{"compound": "CmO2", "space_group": "Fm-3m", "system": "-1% (111) biaxial strain", "method": "PBEsol+U", "net magnetic moment μ [μ_B/atom]": 2.00}
{"compound": "LaMn2SiN", "space_group": "Cmcm", "system": "uniaxially strained by -0.75% along [100]", "method": "r²SCAN", "net magnetic moment μ [μ_B/atom]": 0.00}
{"compound": "cesium lithium cobalt fluoride (Cs2LiCoF6)", "space_group": "P-3m1", "method": "LDA+U", "net magnetic moment μ [μ_B/atom]": 0.40}
{"compound": "calcium rhodium zinc oxide (Ca2RhZnO6)", "space_group": "C2/m", "system": "5 GPa", "method": "LAK", "net magnetic moment μ [μ_B/atom]": 0.30}
{"compound": "manganese iron arsenide (Mn2FeAs)", "space_group": "F-43m", "system": "+1% strain along [111], no Poisson relaxation", "method": "r²SCAN", "remark": "doubtful", "net magnetic moment μ [μ_B/atom]": 0.75}
{"compound": "Co-Ag-Cu compound Co2AgCu", "space_group": "Cm", "method": "GGA-PBEsol", "net magnetic moment μ [μ_B/atom]": 0.77}
{"compound": "Mn-Fe-Co-Ni compound MnFeCoNi", "space_group": "I-4m2", "system": "3 GPa", "method": "DFT-LDA", "net magnetic moment μ [μ_B/atom]": 0.80, "experiment": "MnFeCoNi (fcc, Fm-3m) at ambient pressure: saturation moment per atom 0.19 μB (as-cast, not at 0 K)"}
{"compound": "iron germanide (Fe13Ge3)", "space_group": "Pm-3m", "method": "HSE12s", "net magnetic moment μ [μ_B/atom]": 2.33}